{"compound": "ZrFePd6", "space_group": "P4/mmm", "method": "DFT-r2SCAN", "unscreened plasma energy of free electrons [eV]": 3.62, "least unscreened plasma energy over polarisations [eV]": 2.84, "lowest plasmon [eV]": 9.06, "sunlight absorbed by an opaque piece [%]": 41, "daylight through a 10 nm film [%]": 11, "width of hyperbolic range [eV]": 0.00}
{"compound": "SrPd4Bi", "space_group": "F-43m, no. 216", "method": "DFT-r2SCAN", "unscreened plasma energy of free electrons [eV]": 3.48, "lowest plasmon [eV]": 9.17, "plasmonic quality −ε1/ε2 at 633 nm": 0.58, "sunlight absorbed by an opaque piece [%]": 40, "daylight through a 10 nm film [%]": 30, "mean interband ε2 from 800 to 2500 nm": 38}
{"compound": "Sr2Pd3PtZn4", "space_group": "P-4m2, no. 115", "method": "DFT-r2SCAN", "unscreened plasma energy of free electrons [eV]": 3.56, "least unscreened plasma energy over polarisations [eV]": 2.16, "lowest plasmon [eV]": 10.52, "plasmonic quality −ε1/ε2 at 633 nm": 0.87, "sunlight absorbed by an opaque piece [%]": 33, "daylight through a 10 nm film [%]": 35}
{"compound": "VO2(B)", "space_group": "C2/m", "method": "r²SCAN+U", "unscreened plasma energy of free electrons [eV]": 1.42, "least unscreened plasma energy over polarisations [eV]": 0.24, "lowest plasmon [eV]": 10.81, "interband onset [eV]": 0.31, "sunlight absorbed by an opaque piece [%]": 77, "daylight through a 10 nm film [%]": 73}
{"compound": "BaNiGe", "space_group": "C2/m, no. 12", "method": "DFT-r2SCAN", "unscreened plasma energy of free electrons [eV]": 2.63, "least unscreened plasma energy over polarisations [eV]": 1.89, "lowest plasmon [eV]": 10.61, "sunlight absorbed by an opaque piece [%]": 54, "daylight through a 10 nm film [%]": 45, "width of hyperbolic range [eV]": 0.01}
{"compound": "CaPt2Al", "space_group": "P63/mmc", "method": "DFT-r2SCAN", "unscreened plasma energy of free electrons [eV]": 5.64, "least unscreened plasma energy over polarisations [eV]": 5.25, "lowest plasmon [eV]": 12.02, "plasmonic quality −ε1/ε2 at 633 nm": 0.61, "sunlight absorbed by an opaque piece [%]": 34, "daylight through a 10 nm film [%]": 42}
{"compound": "Ni9Cu2Ga", "space_group": "P4/mmm, no. 123", "method": "DFT-r2SCAN", "unscreened plasma energy of free electrons [eV]": 5.09, "least unscreened plasma energy over polarisations [eV]": 4.94, "plasmonic quality −ε1/ε2 at 633 nm": 0.57, "sunlight absorbed by an opaque piece [%]": 30, "daylight through a 10 nm film [%]": 25, "width of hyperbolic range [eV]": 0.00}
{"compound": "AgAl", "space_group": "Pmmn, no. 59", "method": "DFT-r2SCAN", "unscreened plasma energy of free electrons [eV]": 6.09, "least unscreened plasma energy over polarisations [eV]": 5.50, "plasmonic quality −ε1/ε2 at 633 nm": 0.43, "sunlight absorbed by an opaque piece [%]": 29, "daylight through a 10 nm film [%]": 13, "mean interband ε2 from 800 to 2500 nm": 47}
{"compound": "NbMnRhGa", "space_group": "F-43m, no. 216", "method": "DFT-r2SCAN", "unscreened plasma energy of free electrons [eV]": 2.56, "lowest plasmon [eV]": 16.11, "sunlight absorbed by an opaque piece [%]": 45, "daylight through a 10 nm film [%]": 17, "mean interband ε2 from 800 to 2500 nm": 32}
{"compound": "Sc2IrGe3", "space_group": "Cm", "method": "DFT-r2SCAN", "unscreened plasma energy of free electrons [eV]": 3.28, "least unscreened plasma energy over polarisations [eV]": 2.86, "lowest plasmon [eV]": 17.42, "sunlight absorbed by an opaque piece [%]": 42, "daylight through a 10 nm film [%]": 20, "width of hyperbolic range [eV]": 0.00}
{"compound": "TiIrAl", "space_group": "P63/mmc, no. 194", "method": "DFT-r2SCAN", "unscreened plasma energy of free electrons [eV]": 5.13, "least unscreened plasma energy over polarisations [eV]": 4.87, "lowest plasmon [eV]": 18.12, "plasmonic quality −ε1/ε2 at 633 nm": 0.39, "sunlight absorbed by an opaque piece [%]": 35, "daylight through a 10 nm film [%]": 22}
{"compound": "ScMg2Cu3", "space_group": "P4/mmm, no. 123", "method": "DFT-r2SCAN", "unscreened plasma energy of free electrons [eV]": 6.00, "least unscreened plasma energy over polarisations [eV]": 5.72, "lowest plasmon [eV]": 12.72, "plasmonic quality −ε1/ε2 at 633 nm": 1.0, "sunlight absorbed by an opaque piece [%]": 27, "daylight through a 10 nm film [%]": 36}